crystal; space group; case; measured; theory; remark; result
Cu2TiW; No. 99; -; -; rSCAN; -; "electronic density of states near the Fermi level (within about 0.2 eV) 1.082 states/eV per atom; avg. Fermi velocity v_F 2.258 10⁵ m/s"
Ba2NbO6Ti; No. 123; -; -; PBEsol; without LO-TO splitting; top zone-centre optical mode 595 1/cm
Al2LaLuO6; No. 121; ε_[110] = +1%, uniaxial; -; PBE; -; mean atomic volume 10.7 Å³ per atom
HfS2; -; atomically thin sheet; -; PBE; -; minimum optical phonon frequency ω_min at the Γ point (imaginary modes negative) 142.9 1/cm
CuOsZr2; No. 123; ε_[110] = +1.6%, uniaxial; -; PBEsol; -; calculated energy gap 0.00 eV
anatase-type O2Sn; -; -; O2Sn (rutile, P42/mnm): highest zone-centre phonon = 782 cm⁻¹ (single crystal, B2g, Raman active); r2SCAN; without LO-TO splitting; top zone-centre optical mode 748 1/cm
Mn3SnN; R-3m; +0.5% biaxial strain in the (0001) plane; unstrained Mn3SnN (T1 tetragonal (c/a > 1)): ordered moment = 3.5 μB (for Mn, Mn(III) site, approximate, preliminary data, neutron diffraction); PBE; -; "electronic density of states near the Fermi level (within about 0.4 eV) 0.670 states/eV per atom; largest local magnetic moment (spin contribution) 2.674 μB; E_strain 0.388 meV per atom; average in-plane stress (σ_xx + σ_yy)/2 (tensile > 0) 1.247 GPa"
CsLiNb2O6; No. 123; -; -; PBE; doubtful; hole eff. mass (directional harmonic avg.) 0.991 m_e
CuPt-ordered GaAs0.5Sb0.5; No. 160; -; -; PBE; without LO-TO splitting; top zone-centre optical mode 242 1/cm
Al3AsP2; No. 156; (0001) plane strained biaxially by -2.4%; -; mBJ; -; calculated energy gap 1.78 eV
KBiTi2O6; Fm-3m; -; -; mBJ; -; CBM effective mass 0.35 m_e
BInN2; No. 156; -; -; HSE06; -; calculated minimum direct energy gap 0.869 eV
Rb2N2O3S3; Pm; -; -; revPBE; -; mean atomic volume 24.8 Å³ per atom
Ni5Co3Al8; Pmmm; -; -; PBE; -; magnetic moment per atom 0.10 Bohr magnetons per atom
delta′-Al3Li; No. 221; -; -; PBE; -; "electronic density of states near the Fermi level (within about 0.2 eV) 0.314 states/eV per atom; avg. Fermi velocity v_F 11.97 10⁵ m/s"
Al3B4N7; No. 8; pressurized to 2 GPa; -; r2SCAN+rVV10; -; mean atomic volume 10.2 Å³ per atom